With MS1, we obtain for the (100) SnPd2Sc2 surface (space group P4/mbm) (7.5 Å thin film) an electronic DOS in a window of about ±0.2 eV centered on the Fermi energy of 0.515 states/eV per atom. Calculations on the (11-20) AlZnCu2Sc4 surface (space group R-3m) (11.6 Å thin film) with TASK yield an electronic DOS in a window of about ±0.2 eV centered on the Fermi energy of 0.642 states/eV per atom. Calculations on Hf2S3 (space group R-3) with HISS yield an electronic DOS in a window of about ±0.2 eV centered on the Fermi energy of 0.260 states/eV per atom. With BLYP, we obtain for a (0001) surface slab of RhIr2Mg6 (ca. 8 Å thick, in the ordered crystal's own setting) an electronic DOS in a window of about ±0.2 eV centered on the Fermi energy of 0.417 states/eV per atom. With WC, we obtain for a (110) film of LaSb (about 15 Å thick, with Lu for the outermost La) an electronic DOS in a window of about ±0.2 eV centered on the Fermi energy of 0.577 states/eV per atom. With DFT-LDA, we obtain for the (100) Sn2NiAuBa surface (space group P4/nmm) (7.0 Å thin film) an electronic DOS in a window of about ±0.2 eV centered on the Fermi energy of 0.733 states/eV per atom. With r²SCAN, we obtain for the (010) NiZr2Si2 surface (space group C2/m) (3.9 Å thin film) an electronic DOS in a window of about ±0.2 eV centered on the Fermi energy of 0.623 states/eV per atom. Calculations on the (110) AlRhIrMg surface (space group F-43m) (8.5 Å thin film) with HSE12s (remark: doubtful) yield an electronic DOS in a window of about ±0.2 eV centered on the Fermi energy of 0.408 states/eV per atom. Calculations on AlIrSc2 (space group P4/mmm) with r2SCAN+rVV10 yield an electronic DOS in a window of about ±0.2 eV centered on the Fermi energy of 0.457 states/eV per atom and an average v_F of 5.038 10⁵ m/s. Calculations on Au3Mn (space group P63/mmc) with PBEsol+SOC (remark: not the ground state) yield an electronic DOS in a window of about ±0.2 eV centered on the Fermi energy of 0.472 states/eV per atom, a maximum spin magnetic moment on a single atom of 3.982 μ_B and a largest orbital moment magnitude on any atom of 0.022 μ_B. With GGA-PBEsol, we obtain for Ag2PdSc3 (space group P4/mmm) an electronic DOS in a window of about ±0.2 eV centered on the Fermi energy of 0.827 states/eV per atom, a VRH shear modulus G of 32.72 GPa, a Hill-averaged Young's modulus of 88.64 GPa, a c11 of 129.4 GPa, a c12 of 90.35 GPa and a c13 of 87.28 GPa. Calculations on ZnAu2Sc (space group Fm-3m) with r2SCAN+D3(BJ)-ATM yield an electronic DOS in a window of about ±0.2 eV centered on the Fermi energy of 0.460 states/eV per atom and an average v_F of 7.765 10⁵ m/s. Calculations on the (100) AlAgSr2 surface (space group P21/m) (11.9 Å thin film) with r²SCAN yield an electronic DOS in a window of about ±0.2 eV centered on the Fermi energy of 0.646 states/eV per atom. With AM05, we obtain for GaCuMn (space group P-6m2) an electronic DOS in a window of about ±0.2 eV centered on the Fermi energy of 0.508 states/eV per atom, an average v_F of 4.390 10⁵ m/s, a spin polarization around the Fermi energy of -25.46 % and a maximum spin magnetic moment on a single atom of 2.846 μ_B. With r²SCAN, we obtain for a (110) surface slab of FeSrN2 (~9 Å thick, indexed on the ordered crystal's axes, outermost N replaced by As) an electronic DOS in a window of about ±0.2 eV centered on the Fermi energy of 0.530 states/eV per atom. With r²SCAN, we obtain for GaFe4Ti5 (space group P4/mmm) an electronic DOS in a window of about ±0.2 eV centered on the Fermi energy of 0.452 states/eV per atom.